First-principles data

| formula | symmetry | system | functional | length of lattice vector a [angstrom] | average distance from the dopant site to its 4 nearest neighbors [angstrom] | change in cell volume per atom [%] |
|---|---|---|---|---|---|---|
| AuIn2 | Fm-3m | Lu substituting for In, 1 in 16 | PBEsol | 6.546 | 2.825 | 0.357 |